CoNiIn₂ in #123 by PET-OMat-S (machine-learned potential) => formation energy 0.02 eV/atom
Fe₃CoNi₂ in #12 by GGA-PBE => formation energy -0.03 eV/atom
NaHg₂SI in #123 by GGA-PBE => formation energy -0.44 eV/atom
Ti₅AlI₂ in #139, 2D form, 1 monolayer by PET-OMat-S (machine-learned potential) (remark: doubtful: it includes the strain energy of another functional's geometry) => formation energy -0.36 eV/atom